Calculated properties

interstitial C at the asymmetric 53-degree grain boundary (12 -10 -2 3)/(-4 -6 10 13) in hcp Ru, site at rank 1 of 123 in descending stability according to a machine-learned interatomic potential, solute atoms per area 0.77 nm⁻² by r²SCAN => minimum C-Ru distance 2.05 Å, Q_Bader of solute C -0.85 e, carbon solute atomic volume from Voronoi tessellation 10.0 Å³